Compound & Symmetry & System & Functional & Remark & Result \\
\hline
InGaZnO4 in the amorphous state & - & Zn atom (bonded to 4 O; 2.91 Å from the defect) at interstitial H (charge +1; as a hydroxyl; nearest metals Zn at 2.5 Å, Ga at 2.5 Å, In at 2.6 Å, Zn at 2.6 Å and In at 2.9 Å) & r²SCAN & such values missed their lab check; a learned potential made the glass; includes a lasting rearrangement of the glass & quadrupole coupling C_Q of ⁶⁷Zn 21.3 MHz; field-gradient asymmetry η 0.31 \\
the reaction hfac* → CF3CCHC(CF3)O* + O* on Al-terminated θ-CuAl2(001) & - & hfac: hexafluoroacetylacetonate & rev-vdW-DF2 & not checked against measurements; the surface itself rearranges & reaction energy (each species adsorbed separately) -1.23 eV \\
bare Ge(111)-(2×2) surface with adatoms & - & reaction SiH2Cl2(g) → SiHCl2* + H* (dissociative adsorption; SiHCl2 goes to the Ge rest atom and H to the Ge adatom) at an adatom and the nearest rest atom (bare Ge and bare Ge), 1.66 nm² cell & HSE06-D3(BJ)//r²SCAN+rVV10 & r2SCAN+rVV10 missed its lab check on barriers & activation barrier (from the adsorbed state) 0.64 eV; transition-state energy (relative to the separated reactants) 0.07 eV; reverse barrier 0.55 eV; overall barrier (largest rise from any state to a later one) 0.64 eV \\
SiN(C(CH3)(NCH(CH3)2))(CH(CH3)2) adsorbed on Ni-terminated δ-Ni2Si(100) (axes b < a < c) & - & - & r²SCAN+rVV10//rev-vdW-DF2 & the same calculation in rev-vdW-DF2 missed its lab check; the surface itself rearranges & formation energy (against CH4(g), NH3(g), SiH4(g) and H2(g)) 4.87 eV \\
fluorinated m-HfO2(-111) with 18.3 F/nm² & - & ligand transfer F* + HI → I* + HF, which hands I to a top Hf atom (originally bonded to 5 F and 3 O), 1.31 nm² cell & transition-state theory on RPBE//r²SCAN+rVV10 & r2SCAN+rVV10 missed its lab check on barriers; a lower path may exist; the starting site has a lower form; the surface is metastable, as it has a lower form & log10 of the rate of crossing the barrier in s⁻¹ (from the gas at 1 Torr, per free site, 150 °C) -18.7; log10 of the rate of crossing the barrier in s⁻¹ (from the gas at 1 Torr, per free site, 250 °C) -14.6; log10 of the rate of crossing the barrier in s⁻¹ (from the gas at 1 Torr, per free site, 350 °C) -11.9 \\
bare Mo(110) surface & - & ordered monolayer of the alkyne C12H5F17 (R-C≡CH → RCC* + ½ H2, R = 1H,1H,2H,2H-perfluorodecyl), 2.86 molecules per nm², 1 per cell & r²SCAN+rVV10 on rev-vdW-DF2 geometries & not checked against measurements & reaction energy per molecule (from the uncoated surface and the gas, negative if favourable) -4.49 eV; work function of the uncoated surface 4.76 eV \\
gas-phase ion-pair formation e⁻ + TaEtCl3 → TaEtCl2⁺ (rearranged) + Cl⁻ + e⁻ & - & - & ωB97M-V//ωB97X-D3(BJ) & not checked against measurements & thermochemical threshold energy at 0 K 7.77 eV \\
Si & - & - & rev-vdW-DF2 & - & shortest Si-Si distance 2.363 Å \\
a 3-atom Rh cluster on bare TiC(100) & - & lowest form found, unreacted with the surface & r²SCAN+rVV10 & this method missed its lab check; rests on an intact structure that is metastable against reacting with the surface & binding energy per atom against isolated adatoms (positive if bound) 0.48 eV; energy to detach one atom as an isolated adatom 0.67 eV; energy per atom relative to the bulk metal 1.15 eV; binding energy per atom against free atoms (positive if bound) 4.64 eV \\
dissociative attachment process e + ZrCl2Br → Br⁻ + ZrCl2 in the gas phase & - & - & ωB97M-V//ωB97X-D3(BJ) & not checked against measurements & thermochemical threshold energy at 0 K 1.28 eV \\
manganese interstitial in amorphous SiO2 & - & charge 0, mean over cells' lowest sites & PBEsol on r²SCAN geometries & not checked against measurements; a learned potential made the glass & solution energy (against bulk Mn) 3.30 eV; solution energy (against a free Mn atom) -1.25 eV \\
a-In–Ga–Zn–O with cation ratio In:Ga:Zn = 2:1:1 & - & O atom (bonded to 1 In and 2 Ga; to 1 In, 2 Ga and 1 Zn without the defect; 2.60 Å from the defect) at interstitial H (charge -1; as a hydroxyl; nearest metals Ga at 2.4 Å, Zn at 2.6 Å, Ga at 2.6 Å, Ga at 2.6 Å and In at 2.9 Å) & HSE06 on r²SCAN geometries & such values missed their lab check; a learned potential made the glass; the structure isn't a minimum in HSE06; metals trap two of the electrons, and in HSE06 such forms are almost never as stable as charge +1; includes a lasting rearrangement of the glass & quadrupole coupling C_Q of ¹⁷O 5.87 MHz \\
gaseous GaC9H19N2 in the saturated vapor over solid Ga2(C7H13N2)2(Me)4 (C7H13N2 has SMILES CC(C)[N-]C1=NCCC1) & - & molecular crystal, space group P21/c, 2 formula units per primitive cell, hypothetical packing copied from the Al analogue & PBE0-D4//rev-vdW-DF2 & the same calculation in rev-vdW-DF2 missed its lab check on differences between like compounds; melting and decomposition are ignored; this method overstates metal-organics' vapor pressures, on average over tenfold & mole fraction (at the temperature where the vapor pressure is 1 Torr) 0.99 \\
a-In–Ga–Zn–O with cation ratio In:Ga:Zn = 5:1:6 & - & O atom (of a hydroxyl; neighbours Zn at 1.99 Å (which has 4 O), In at 2.28 Å (6 O), In at 2.38 Å (4 O); H at 0.975 Å; 0.97 Å from the defect) at interstitial H (charge -1; as a hydroxyl; nearest metals Zn at 2.4 Å, In at 2.6 Å, In at 2.8 Å, In at 2.9 Å and In at 3.1 Å) & LAK ΔSCF on r²SCAN geometries & a learned potential made the glass; metals trap two of the electrons, and in HSE06 such forms are almost never as stable as charge +1; includes a lasting rearrangement of the glass; without the cell's charged background, about 0.2 eV higher per unit of positive charge & core-level O 1s binding-energy shift (relative to its element's mean in the defect-free film) 1.65 eV \\
clean W(110) surface & - & reaction [S]* + Ru(EtCp)2 → EtCp* + [S]Ru(EtCp)* (Ru(EtCp)2 = bis(ethylcyclopentadienyl)ruthenium) at a full inhibitor layer of butanethiol (bound by BuSH → C4H9* + S* + ½ H2; 2.7 per nm²), 1.48 nm² cell & r²SCAN+rVV10 & not checked against measurements; a product has no bond to the surface, and might desorb & reaction energy (from the separated reactants to the adsorbed products) 1.57 eV \\
gas-phase dissociative ionization e⁻ + Me2NNH2 → CH3N(CH2)NH2⁺ + H + 2 e⁻ & - & parent molecule: 1,1-dimethylhydrazine & r²SCAN-D4//ωB97X-D3(BJ) & - & thermochemical threshold energy at 0 K 9.38 eV \\
H_i in a-In-Ga-Zn-O (In:Ga:Zn = 10:1:1) & - & 177-atom sample no. 4 & r²SCAN & a learned potential made the glass; not checked against measurements; the RPA puts such levels lower in energy & transition level below conduction band (+1/-1, between each charge's most stable site, counting only the hydride at -1) -1.31 eV; transition level below conduction band (+1/-1, between each charge's most stable site) -1.05 eV \\
Ru(0001) with one hcp-bound O atom per four top-layer Ru atoms (2×2 periodicity) & - & C atom (bonded to 2 H and 2 C; 1.9 Å above the adsorbate-free surface's top heavy atom) of intact adsorbed butanal, coverage 0.99 per nm² & r²SCAN on r²SCAN+rVV10 geometries & - & Bader charge of C (ground state) 0.05 e; Bader charge of C (with the core hole, counting its charge) -1.05 e; adsorbate's gain of Bader electrons with the core hole (which overstates the charge transfer) 0.55 \\
gas-phase ion-pair dissociation e⁻ + CH2BrI → CHBrI⁺ + H⁻ + e⁻ & - & - & ωB97M-V//ωB97X-D3(BJ) & not checked against measurements & thermochemical threshold energy at 0 K 11.28 eV \\
a-In–Ga–Zn–O with cation ratio In:Ga:Zn = 2:1:2 & - & O atom (bonded to 1 Ga and 2 Zn; 4.00 Å from the defect) at an O vacancy (charge +2; the missing O was bonded to 3 In; nearest metals In at 2.2 Å, In at 2.9 Å, In at 3.0 Å, Zn at 3.1 Å and Ga at 3.6 Å) & LAK on r²SCAN geometries & such values missed their lab check; a learned potential made the glass & quadrupole coupling C_Q of ¹⁷O 4.55 MHz \\
theta-Al2O3 & C2/m & O-site vacancy, charge -1, spin 1/2, on the O site with 3 Al at a mean 1.79 Å, about Cs symmetry & r²SCAN on HSE06 geometries & - & net spin on all the Al atoms 0.69 electrons; net spin on all the O atoms 0.32 electrons \\
β polymorph of Ga2O3 (C2/m) with 9.5×10²⁰ silicon atoms per cm³ in place of 2.5% of its gallium atoms & - & periodic array of neutral dopants, site beside 4 O, at the undoped r2SCAN lattice, site symmetry m & r²SCAN & not checked against measurements & mean nearest-neighbor distance of Si 1.653 Å; shortest nearest-neighbor distance of Si 1.647 Å; longest nearest-neighbor distance of Si 1.659 Å; displacement of Si from the lattice site 0.02 Å; mean nearest-neighbor distance of the replaced atom in the undoped host 1.847 Å \\
wurtzite ZnO with La on 12.5% of the cation sites and compensating vacancies on 6.25% of the cation sites & - & stress-free, one quasi-random Zn39La6O48 cell & HSE06 & not checked against measurements & longitudinal sound speed along c at open circuit 5.66 km/s \\
reaction Ni(Me-amd)* + H* → Ni* + HMe-amd* on Al/Ni-terminated NiAl(110) & - & HMe-amd: N,N'-dimethylacetamidine, Me-amd: N,N'-dimethylacetamidinate & rev-vdW-DF2 & the saddle is only one stage's, and another may be higher; DFT didn't follow the whole path & Ni-N distance in the transition state (breaking bond) 2.02 Å; N-H distance in the transition state (forming bond) 1.42 Å; magnitude of the transition state's imaginary frequency (rigid slab) 1207 cm-1; net Bader charge on the adsorbate in the transition state -0.91 e; zero-point correction to the forward barrier -0.04 eV \\
L12 ZrRh3 & Pm-3m & (110) top surface, current along [001], single crystal with fully diffuse surfaces & r²SCAN + a Boltzmann size-effect model & not checked against measurements; its bulk resistivity comes from a calculation that missed its lab check & thin-film resistivity at 295 K (5 nm thick) 17.7 μΩ cm; thin-film resistivity at 295 K (10 nm thick) 14.8 μΩ cm; thin-film resistivity at 295 K (20 nm thick) 13.3 μΩ cm \\
TaCl5 adsorbed on the Si-terminated TaSi2(10-12) surface & - & - & rev-vdW-DF2 & - & shortest bond from adsorbate Ta to surface Si 2.55 Å; shortest bond from adsorbate Ta to surface Ta 3.33 Å; shortest bond from adsorbate Cl to surface Si 2.21 Å; shortest bond from adsorbate Cl to surface Ta 2.50 Å; longest Ta-Cl bond length within the adsorbate 2.74 Å \\
cubic PtAg3 & Pm-3m & (111) top surface, current along [10-1], single crystal with fully diffuse surfaces & r²SCAN + a Boltzmann size-effect model & not checked against measurements; its bulk resistivity comes from a calculation that missed its lab check & thin-film resistivity at 295 K (5 nm thick) 12.6 μΩ cm; thin-film resistivity at 295 K (10 nm thick) 7.78 μΩ cm; thin-film resistivity at 295 K (20 nm thick) 5.24 μΩ cm \\
cation-deficient wurtzite Al0.75Sc0.25N with 4.17% of cation sites vacant to compensate Ti on 12.5% of cation sites & - & stress-free, one quasi-random Al28Sc12Ti6N48 cell, uniform polarization reversal through the layered hexagonal structure & PBEsol & not checked against measurements & switching barrier 27.0 meV per formula unit; energy of the reversed state relative to the start, with the dopants left in place 14.7 meV per formula unit; spontaneous polarization (half the charge switched along c) 84.3 μC/cm² \\
a-In–Ga–Zn–O with cation ratio In:Ga:Zn = 5:1:3 & - & O atom (bonded to 1 In and 3 Zn; 3.24 Å from the defect) at an O vacancy holding one H (charge +1; as H on metal; the missing O was bonded to 1 Ga and 2 Zn; nearest metals Ga at 1.8 Å, Zn at 2.0 Å, Zn at 2.3 Å, Zn at 2.9 Å and Zn at 3.2 Å) & r²SCAN & such values missed their lab check; a learned potential made the glass; the sign means little, as η is near 1 & quadrupole coupling C_Q of ¹⁷O -4.37 MHz; field-gradient asymmetry η 0.94 \\
the reactant complex of the gas-phase oxidative addition Ru(CO)3 + HI → RuHI(CO)3 & - & singlet & ωB97X-D3(BJ) & - & I-H distance (bond that the reaction breaks) 1.62 Å; I-H Mayer bond order (bond that the reaction breaks) 0.95; Ru-I distance (bond that the reaction forms) 2.64 Å; Ru-I Mayer bond order (bond that the reaction forms) 0.48; Ru-H distance (bond that the reaction forms) 3.43 Å; Ru-H Mayer bond order (bond that the reaction forms) 0.00 \\
the gas-phase oxidative addition MoCp2 + SiH2Cl2 → MoH(SiHCl2)Cp2 & - & - & PW6B95-D3(BJ)//ωB97X-D3(BJ) & the same calculation in ωB97M-V missed its lab check on transition metals' reaction enthalpies & reaction enthalpy at 298 K -188.6 kJ/mol \\
model 2 of the a-SiO2/a-InGaZnO4 interface with a nearby oxygen vacancy & - & 5.7 Å into the amorphous SiO2 from interface 1, at a site bonded to 2 Si & r²SCAN & one site in one model; one charge is only metastable; the same calculation in HSE06 missed its lab check & transition level above valence band of amorphous InGaZnO4 (+2/+1) 1.90 eV; transition level above valence band of amorphous InGaZnO4 (+1/0) -0.34 eV \\